Simulation summary

- CaTi3O7 (P21/m): r2SCAN shear modulus 63 GPa, Young's modulus 167 GPa
- cubic Pb12Li4SiO16 (I-43m, #217): r2SCAN energy of formation -1.4 eV/atom
- tetragonal Bi2Sr5O2 (P4/mmm, #123): r2SCAN energy of formation -1.9 eV/atom
- tetragonal Al4Gd3Si2O4N7 (P4bm, #100): r2SCAN+rVV10 shear modulus 69 GPa, Young's modulus 173 GPa
- tetragonal GaCu2Pd5 (P4/mmm, #123), (112) facet: r2SCAN surface energy 1.5 J/m2
- triclinic Sn8In32CdS31 (P1, #1): HSEsol calculated band gap 1.2 eV
- orthorhombic perovskite calcium zirconium oxide: r2SCAN bulk modulus 163 GPa; vs experimental value: bulk modulus 154 GPa
- hexagonal Ni6BP2 (P-62m, #189): r2SCAN net moment 0.0 μB/atom
- monoclinic Mo24Si47 (C2, #5), ISPIN = 1: r2SCAN density 6.30 g/cm³, cohesive energy 5.42 eV/atom, states at Fermi level 0.26 per eV per atom
- monoclinic PaBa2As3 (C2/m, #12): an optimally tuned hybrid with spin-orbit coupling calculated band gap 1.2 eV
- LaPt (P63/mmc): r2SCAN volume 27 Å³/atom
- Hf8O15F2 (C2/c): r2SCAN volume 12 Å³/atom